Computed values

Calculations on the gallium–vacancy pair in diamond cubic silicon (charge -1, spin 1, about C3v symmetry, nucleus: Si with 3 Si at 2.37 Å, with the most spin, mean of 3 alike) with HSE yield a spin density integrated over the atom's Voronoi cell of 0.390 electrons, a PAW-sphere s spin population of the atom of 0.051 electrons and a Np↑ − Np↓ in the atom's PAW sphere of 0.121 electrons. With r²SCAN on HSE06 geometries, we obtain for Cl on C's site next to a vacancy of C in 4H-SiC in P63mc (4H polytype, charge +2, spin 1/2, on the quasi-cubic site of C and the quasi-cubic site of C, about C1 symmetry, nucleus: Si with 2 C at 2.01 to 2.04 Å and 3 Si at 2.30 to 2.65 Å, 2.65 Å from the atom with the most spin) a spin density integrated over the atom's Voronoi cell of 0.104 electrons.